Calculated properties

r2SCAN+rVV10 run on low-cristobalite SiO2(101) carrying 4.9 single (Q³) SiOH groups per 100 Å², reaction O-B(OMe)2* + H2O → O-B(OH)(OMe)* + MeOH (co-reactant's ligand exchange; following O-H* + B(OMe)3 → O-B(OMe)2* + MeOH; the grafted B is bonded to one O of the surface), 1.63 nm² supercell finished: lower bound for the imaginary frequency ν‡ at the saddle point = 884 cm-1
r2SCAN+rVV10 run on non-crystalline GeSe, one Ar atom, site of lowest insertion energy in one supercell, nearest atom of the unperturbed glass 3.42 Å from its center, tightest contact Ar–Se 3.55 Å, thermal motion neglected (remark: a learned potential made the glass) finished: q_Bader(Ar) = -0.04 e, displacement of the most displaced atom of the amorphous host = 0.14 angstrom, glass strain energy = 0.01 eV
r2SCAN run on amorphous In-Ga-Zn oxide (In:Ga:Zn = 2:1:1), In atom (bonded to 6 O; 3.12 Å from the defect) at an O vacancy (charge +2; the missing O was bonded to 2 In and 1 Ga; nearest metals In at 2.0 Å, In at 2.3 Å, Ga at 2.5 Å, In at 3.1 Å and In at 3.4 Å) (remark: such values missed their lab check, which had only other elements; a learned potential made the glass; includes a lasting rearrangement of the glass) finished: C_Q(¹¹⁵In) = -171 MHz, EFG tensor asymmetry = 0.18
rev-vdW-DF2 run on the reaction SiH3CH3* → CH3* + SiH3* on Si-terminated HfSi(210) (axes b < c < a) finished: TS C···Si distance (bond cleavage) = 2.12 angstrom, imaginary frequency of the transition state (magnitude, rigid slab) = 144 cm-1, transition-state net Bader charge of the adsorbate = -0.67 e, zero-point energy correction to the forward activation energy = -0.06 eV